Computed values

Hartree-Fock gives Sn3PbF12 [P4/mmm] (remark: doubtful: it includes the strain energy of another functional's geometry) an excess enthalpy over a mechanical mixture of Fm-3m SnF3 and Fm-3m PbF3 of -30.49 meV per atom. r2SCAN meta-GGA predicts that cadmium at the magnesium position (CdMg) (14-fold site) in Ca2Mg3Y [P4/mmm] (1 in 12) has a substitution energy of -0.60 eV. DFT (PBEsol) gives a (10-10) film of CaHgSn (about 8 Å thick, with Au for the outermost Hg) a DOS within ~0.2 eV of EF of 0.498 states/eV per atom. r2SCAN+SOC gives palladium at the gold position (PdAu) (next to 5 Au, 1 Cu and 5 In) in Au6CuIn3 [R-3] (1 in 24) a DOS within ~0.4 eV of EF of 0.307 states/eV per atom. DFT-LDA predicts that La4NiPdN4 [Cmmm] (remark: doubtful: it includes the strain energy of another functional's geometry) has an enthalpy of formation of -1.35 eV atom⁻¹. r2SCAN meta-GGA gives CsRb2ScF6 [Fm-3m] a V/N of 21.7 Å^3/atom. PET-MAD-S 1.6 (machine-learned potential) predicts that the (001) surface of FrCdI3 [C2/m] (6.1 Å film) has a surface energy σ of 0.07 J m⁻². r2SCAN meta-GGA predicts that the (10-10) surface of TeO3 [R-3c] (4.3 Å film) (remark: doubtful: the cells may differ in a second way, such as a distortion that only some of them made, so their differences needn't come from the stated change) has a calculated minimum direct energy gap of 2.118 eV.